IrAsS (Pmn2_1), recoil-free γ-ray resonance absorption by iridium-193 by r2SCAN → Mössbauer quadrupole splitting of iridium 1.01 mm/s, principal component of the electric field gradient at the iridium site 6.48 ×10²¹ V/m², asymmetry parameter η of the Ir EFG tensor 0.31
Y4AuTe3 (Cmmm) by r2SCAN+rVV10 → principal component of the electric field gradient at the gold site 27.0 ×10²¹ V/m², asymmetry parameter η of the Au EFG tensor 0.34, unsigned quadrupole coupling constant (QCC) of Au 358 MHz, highest Au NQR frequency 182 MHz
Ca8N5 (F-43m) by HSE06 → theoretical bandgap energy 0.8 eV
Ba4AgSbI2 (P2/m) by r2SCAN+rVV10 → mean atomic volume 43 Å3/atom
LaFeIrGe2 (I-4m2) by r2SCAN+SOC → m_orb(Fe) for M ∥ c 0.055 Bohr magnetons, m_orb(Ir) for M ∥ c 0.024 Bohr magnetons, Fe orbital magnetic moment (spin quantization axis along [110]) 0.129 Bohr magnetons, Ir orbital magnetic moment (spin quantization axis along [110]) 0.048 Bohr magnetons
BiW4O12 (Fmmm) by r2SCAN+U → theoretical Eg^SOC 0.00 eV
CsFeOsO6 (P312), recoil-free γ-ray resonance absorption by osmium-189 by r2SCAN → quadrupole coupling eQV_zz at the Os site -10.67 mm/s, principal component of the electric field gradient at the osmium site -15.0 ×10²¹ V/m², asymmetry parameter η of the Os EFG tensor 0.01
Ba3Rh2O9 (R-3c) by r2SCAN+SOC → anisotropy energy E_ani 1.0 meV per magnetic atom
W2MoS6 (P3m1) by HSE06+SOC → undoped thermopower S at 600 K with relaxation time inversely proportional to the DOS 91 μV/K
MgTaCoIr (F-43m), 193Ir Mössbauer spectrum by r2SCAN → Mössbauer quadrupole splitting of iridium -0.14 mm/s, principal component of the electric field gradient at the iridium site -0.93 ×10²¹ V/m², asymmetry parameter η of the Ir EFG tensor 0.00
Ca4Ni2RuC5 (C2/m) by r2SCAN → mean atomic spin moment of nickel including its induced spin density 0.06 Bohr magnetons, mean atomic spin moment of ruthenium including its induced spin density 0.20 Bohr magnetons
Cs2NaCaF6 (Fm-3m) by HSE06 → theoretical bandgap energy 0.2 eV
Y2Fe2CP2 (C2/m) by r2SCAN (remark: The state that began with all its spins parallel has moments of quite other sizes, and lies 76 meV per spin above this order in r2SCAN, which is far less than in the model. So its spins don't follow the model, and none of these values can be relied on) → Curie–Weiss temperature -395 K
dichromium pentoxide (P2_12_12_1) by r2SCAN+U shifted to the HSE06 gap → direct optical absorption coefficient α at λ = 589 nm 22 per μm
WSeTe on MgAl2Se4 by r2SCAN+rVV10 → interlayer dipole step 0.035 eV
Cu2CdSiS4 (I-42m), free holes by HSE06+SOC → largest ratio of power factor to scattering time at 300 K 24 ×10¹⁰ W/(m K² s), largest ratio of power factor to scattering time at 600 K 68 ×10¹⁰ W/(m K² s), largest ratio of power factor to scattering time at 900 K 95 ×10¹⁰ W/(m K² s)
Ti2CoPt2CuAl2 (P-4m2) by r2SCAN → unsigned quadrupole coupling constant (QCC) of Co 1.33 MHz, highest Co NQR frequency 0.281 MHz
Hf5Ni2Ir (I4/mcm) by r2SCAN → unsigned quadrupole coupling constant (QCC) of Ir 54.0 MHz, highest Ir NQR frequency 27.0 MHz
Y3InSe (Pnma) by r2SCAN+rVV10 → Y–Se nearest-neighbor distance 2.76 Å, Y–In nearest-neighbor distance 3.21 Å
P63/mmc Ru(10-10) on Cmc21 Bi2GeO5(110) by r2SCAN+rVV10 with HSE06 band edges (remark: this method failed a lab check: a barrier's change between two metals on one substrate) → electron barrier height 0.79 eV
Y8PdZn2 (C2/m) by r2SCAN → ρλ figure of merit along the worst transport axis 67.7 ×10⁻¹⁶ Ω m²
Ni4RuPt3 (C2/m) by r2SCAN+SOC → orbital moment μL of Ru for spins parallel to [1 0 0.72] 0.092 Bohr magnetons, orbital magnetic moment of ruthenium with spins along the b axis 0.071 Bohr magnetons
WCoRuIr (Pmmm) by r2SCAN → asymmetry parameter η of the W EFG tensor 0.68, principal component of the electric field gradient at the cobalt site -0.94 ×10²¹ V/m², asymmetry parameter η of the Co EFG tensor 0.18, unsigned quadrupole coupling constant (QCC) of Co 9.52 MHz, highest Co NQR frequency 2.03 MHz
bismuth magnesium titanate (R3) by r2SCAN → square root of the c-axis mean-square displacement (MSD) of Bi at 298 K 0.076 Å, r.m.s. amplitude of thermal vibration of Bi transverse to the c-axis at T = 298 K 0.092 Å, square root of the c-axis mean-square displacement (MSD) of Mg at 298 K 0.079 Å, r.m.s. amplitude of thermal vibration of Mg transverse to the c-axis at T = 298 K 0.079 Å, square root of the c-axis mean-square displacement (MSD) of Ti at 298 K 0.071 Å, r.m.s. amplitude of thermal vibration of Ti transverse to the c-axis at T = 298 K 0.076 Å